At the r2SCAN level, a Pd₃CuAl₄(112̄0) slab (R3, no. 146) (outermost layer CuAl, subsurface Pd) shows a vacuum work function of 4.5 eV.
According to r2SCAN+rVV10, a Bi₃AsS₆(101̄) slab (P2₁/m, no. 11) (outermost layer S, subsurface Bi) has an outward displacement of the outermost S atoms relative to the slab centre of -0.04 Å.
According to HSE06, F at the S position (FS) in Zn₅Se₄S (R3m, no. 160) has a (+1/-1) thermodynamic transition level above the valence band edge of 2.08 eV and a (+1/-1) thermodynamic transition level below the conduction band edge of 0.38 eV.
At the r2SCAN with HSE06 band edges level, Co at the Zn position (CoZn) in SrZn₂O₃ (Immm, no. 71) (remark: further charges may be stable) shows a full width at half maximum of the emission band at 300 K for hole capture at charge 0 of 0.61 eV.